Calculated properties

[LAK on r2SCAN geometries] amorphous ternary oxide containing indium and zinc in a mole ratio of 1 to 2, Zn atom (bonded to 5 O at 1.95 to 2.45 Å), pristine structure from quench run 6 (remark: such values missed their lab check; a learned potential made the glass): ⁶⁷Zn quadrupolar coupling constant C_Q = -22.7 MHz
[LAK on r2SCAN geometries] amorphous ternary oxide containing gallium and zinc in a mole ratio of 1 to 2, Zn atom (bonded to 4 O; 3.78 Å from the defect) at an O vacancy (charge 0; the missing O was bonded to 4 Zn; nearest metals Zn at 1.7 Å, Zn at 1.8 Å, Zn at 2.0 Å, Zn at 3.1 Å and Zn at 3.3 Å) (remark: such values missed their lab check; a learned potential made the glass): ⁶⁷Zn quadrupolar coupling constant C_Q = 20.1 MHz
[LAK on r2SCAN geometries] amorphous Ga-Zn oxide (Ga:Zn = 1:5), Zn atom (bonded to 3 O and 1 H; to 4 O without the defect; 1.90 Å from the defect) at an O vacancy holding one H (charge -1; as H on metal; the missing O was bonded to 2 Ga and 1 Zn; nearest metals Ga at 1.6 Å, Zn at 2.0 Å, Ga at 2.9 Å, Zn at 3.0 Å and Zn at 3.3 Å) (remark: such values missed their lab check; a learned potential made the glass; metals trap two of the electrons, and in HSE06 such forms are almost never as stable as charge +1): ⁶⁷Zn quadrupolar coupling constant C_Q = 28.4 MHz